Calculated properties

We ran DD-RSH-CAM on interstitial Ru in wurtzite GaN [P63mc] and found that its minimum Ru–N interatomic distance in charge state +3 is 2.08 Å, its minimum Ru–N interatomic distance in charge state +2 is 2.17 Å, its minimum Ru–N interatomic distance in charge state +1 is 2.18 Å, its minimum Ru–N interatomic distance in charge state 0 is 1.80 Å and its minimum Ru–N interatomic distance in charge state -1 is 1.95 Å.
When ruthenium at the aluminum position in wurtzite AlN is calculated with r2SCAN, the minimum Ru–N interatomic distance in charge state 0 is 2.03 Å, the Δr(Ru) from the lattice site, q = 0 is 0.24 Å, the minimum Ru–N interatomic distance in charge state -2 is 2.15 Å, the Δr(Ru) from the lattice site, q = -2 is 0.29 Å, the minimum Ru–N interatomic distance in charge state -3 is 2.06 Å and the Δr(Ru) from the lattice site, q = -3 is 0.55 Å.
We ran HSE06 on ruthenium at the aluminum position in ordered Ga0.125Al0.875N [Cm] (an ordered alloy, on the 4b site with 4 N neighbours at a mean 1.89 Å) and found that its minimum Ru–N interatomic distance in charge state -1 is 2.09 Å, its Δr(Ru) from the lattice site, q = -1 is 0.18 Å, its minimum Ru–N interatomic distance in charge state -2 is 2.17 Å and its Δr(Ru) from the lattice site, q = -2 is 0.23 Å.
We ran DD-RSH-CAM on ruthenium at the scandium position in ordered Sc0.125Al0.875N [Cm] (an ordered alloy) and found that its minimum Ru–N interatomic distance in charge state 0 is 2.00 Å, its Δr(Ru) from the lattice site, q = 0 is 0.12 Å, its minimum Ru–N interatomic distance in charge state -1 is 2.08 Å, its Δr(Ru) from the lattice site, q = -1 is 0.19 Å, its minimum Ru–N interatomic distance in charge state -2 is 2.18 Å and its Δr(Ru) from the lattice site, q = -2 is 0.30 Å.